Computed values

SrCuSb (P63/mmc)
functional: DFT-r2SCAN
volume: 26.2 Å³/atom